Calculated properties

We ran r2SCAN on Cs2CoClF5 in I4mm (remark: doubtful: the run may have ended in a false, metastable or unconverged electronic or spin state) and found that its direction-averaged hole mass m_h (harmonic mean) is 2.410 mₑ, its highest phonon frequency at q = 0 for the cell used in the calculation is 528.9 cm-1 and its maximum atom-resolved spin moment is 3.396 μB.
When NaCuSe in No. 194 is calculated with PBEsol (remark: doubtful: the gap is so narrow that the bands may be inverted), the direction-averaged hole mass m_h (harmonic mean) is 0.110 mₑ.